Calculated properties

In the lab, GeTe (R3m) shows an electron affinity of 4.2 eV (2e+20 carriers per cm³, from Al-Al2O3-GeTe junction, tunnelling). HSE06@PBE predicts that the (11-20) surface of α-GeTe [R3m] (4.2 Å film) has an E_vac − E_CBM of 3.9 eV.

DFT (PBE) gives a C dopant on a N site (CN) (site 2 of 6) in GaAl5N6 [Cm] (sublattice concentration 1/18) a ΔE_sub of 4.4 eV.

DFT (PBEsol) predicts that a (100)-oriented surface of Nb2CN [Imm2] (4.5 Å thick) (remark: doubtful: it includes the strain energy of another functional's geometry) has a γ_surf of 3.1 J m-2.

PET-MAD-S 1.6+D3(BJ) (machine-learned potential) predicts that a neutral Hf monovacancy (VHf) in HfPtSi [Pnma] (relative to the pure elements, supercell of 24 atoms) has a formation enthalpy of 3.8 eV.

PET-OMAD-S+D3(BJ) (machine-learned potential) gives a freestanding sheet of WMoSe4 [Pmma] (2L) a cleaving energy of 0.9 J m-2.

PW91 gives the (010) surface of M'-YTaO4 [P2/c] (10.8 Å film) an IP of 7.4 eV.

optB88-vdW+U predicts that a Cl dopant on an O site (ClO) (site 4 of 8) in NiS2O8 [R3] (sublattice concentration 1/24) has a total magnetic moment per cell of 1 Bohr magnetons and a largest on-site spin moment of 1.673 Bohr magnetons.

PBE0@PBE gives a (11-20)-oriented surface of InAlN2 [P3m1] (10.0 Å thick) an E_vac − E_CBM of 3.8 eV.

PBE+D3(BJ) gives Re3WS4Se4 [P-6m2] a ΔE_f of -0.4 eV per atom.

SevenNet-0 (machine-learned potential) gives CoNi2PdGe2Si2 [Pm] a mean atomic volume of 14 Å³/atom.

Measurements on Co2MnGa (Fm-3m) find an ordered moment of 3 μB (L21, for Mn). DFT (PBEsol) predicts that Heusler Co2MnGa [Fm-3m] has a D(E) averaged from about 0.2 eV below to about 0.2 eV above E_F of 0.546 states/eV per atom, a Fermi-surface average of v_F of 2.048 10⁵ m/s, a spin polarization ratio near the Fermi energy of 75.80 % and a largest on-site spin moment of 2.573 Bohr magnetons.

rev-vdW-DF2 predicts that Ge3SSeTe [Cm] (remark: doubtful: it includes the strain energy of another functional's geometry) has a ΔE_f of -0.3 eV per atom.

vdW-DF-cx gives a freestanding sheet of ScGe2SbSe5 [P3m1] (2L) (remark: doubtful) an E_vac − E_F of 4.0 eV.

DFT (PBEsol) gives a neutral Fe monovacancy (VFe) in FePt2Ni [P4/mmm] (relative to the pure elements, supercell of 32 atoms) a formation enthalpy of 1.4 eV.

r2SCAN meta-GGA predicts that a slab model of the (100) surface of SnGeSiN4 (roughly 14 angstroms thick, using the ordered phase's crystallographic axes, outermost tin atoms replaced by hafnium) has an IP of 4.3 eV.

WC predicts that neutral antisite Al on the Rh sublattice (AlRh) in Rh3Al [P63/mmc] (24-atom supercell, Rh-rich conditions) (remark: doubtful: it includes the strain energy of another functional's geometry) has a formation enthalpy of 0.7 eV.